Task: estimate the HSE06 result for a Fe–Sc defect pair (Fe_{Ga}–Sc_{Ga}) in hexagonal gallium nitride (charge +1, spin 2, about C1 symmetry, nucleus: Ga with 4 N at 1.92 to 1.97 Å, 3.24 Å from the atom with the most spin).
Answer: ⁶⁹Ga quadrupolar coupling constant CQ 14.8 MHz, quadrupole asymmetry parameter 0.54, N↑ − N↓ in the atom's Voronoi cell 0.014 electrons, spin-up minus spin-down s occupation in the atom's PAW sphere 0.004 electrons, p-orbital spin population in the atom's PAW sphere 0.010 electrons and d-orbital spin population in the atom's PAW sphere 0.002 electrons